First-principles data

formula & functional & relative energy (quartz form = 0) [kJ/mol per T] \\
\hline
SiO2 with the LAU topology at 243 K and 1 bar & PBE-D3(BJ) & 11.5 \\